Crystal & Symmetry & Theory & Remark & Result \\
\hline
MgBaO$_{2}$ & P4/nmm & EV93 & doubtful & hole mass (harmonic mean over directions) 1.565 m_e \\
HfBaAs$_{2}$O$_{8}$ & C2/m & r2SCAN & doubtful & hole mass (harmonic mean over directions) 3.653 m_e \\
PbMg$_{2}$Se$_{4}$ & I$\bar{4}$2m & r2SCAN+SOC & - & hole mass (harmonic mean over directions) 0.433 m_e \\
Al$_{3}$CuAs$_{2}$Se$_{2}$ & P$\bar{4}$m2 & PBEsol & - & hole mass (harmonic mean over directions) 0.348 m_e; shear modulus (Hill average) 33.45 GPa; Young's modulus (Hill average) 87.00 GPa; elastic constant C11 128.0 GPa; elastic constant C12 34.00 GPa \\